First-principles data

Calculations on a Ge_i⁰ center in Si3CGe2 (P3m1) (24-atom cell, from the pure elements) with DFT (PBEsol) (remark: doubtful: the cells may differ in a second way, such as a distortion that only some of them made, so their differences needn't come from the stated change) yield a formation energy E_f of 0.24 eV.
Calculations on a neutral Mo vacancy (next to 2 Co, 10 Mo and 2 Ti) in TiMo6Co (C2/m) (24-atom cell, from the pure elements) with r2SCAN meta-GGA yield a formation energy E_f of 2.98 eV.
With HSE06 hybrid DFT, we obtain for a V_P⁰ center (site 1 of 2) in In8P5As2Sb (Amm2) (32-atom cell, from the pure elements) (remark: doubtful: it includes the strain energy of another functional's geometry) a formation energy E_f of 3.06 eV.
Calculations on a V_Al⁰ center in Al2In3N5 (I-4m2) (50-atom cell, from the pure elements) with r2SCAN meta-GGA yield a formation energy E_f of 8.94 eV.
Calculations on a N_C⁰ center in RuMn2C6N6 (P-31m) (30-atom cell, from the pure elements) with r2SCAN meta-GGA yield a formation energy E_f of 1.20 eV.
Calculations on a C_i⁰ center in SnAl3IrY3Ge (P3) (27-atom cell, from the pure elements) with DFT (PBEsol) yield a formation energy E_f of 1.46 eV.
Calculations on a neutral B-on-Se antisite (5-fold site) in Hf3BSe3 (P21/m) (28-atom cell, from the pure elements) with MACE-MPA-0 (machine-learned potential) yield a formation energy E_f of 3.79 eV.
With rSCAN, we obtain for a neutral C-on-Au antisite in Ta4AuC2P (P-6m2) (32-atom cell, from the pure elements) (remark: doubtful: it includes the strain energy of another functional's geometry) a formation energy E_f of 3.10 eV.